First-principles data

With DFT-PBEsol, we obtain for an SnS-type monolayer of PbSnSeTe (Sn and Se above, Pb and Te below) (in a form that is relaxed from a start with the two planes slid opposite ways, and the metals close together between the chalcogens, on the polar form's lattice) (remark: not checked against measurements) an E − E_polar of 268.93 meV per 4-atom cell.